Simulation summary

compound & space group & functional & volume [A^3/atom] \\
\hline
Sr$_2$Pt$_2$Al$_3$ & C2/m & PBEsol & 22 \\
Li$_4$Tl$_2$ICl$_5$ & I-42m & PBEsol & 24 \\